Calculated properties

| Compound | Space group | System | Method | Remark | Defect formation energy with EF halfway between the VBM and CBM [eV] | Lowest-formation-energy charge state at midgap [e] |
|---|---|---|---|---|---|---|
| cubic strontium titanate | Pm-3m, #221 | Gd_{Ti}, each chemical potential set to the energy per atom of the pure element | r2SCAN with HSE06 band edges | the guest's 4f shell is frozen; not checked against measurements | 2.92 | -1 |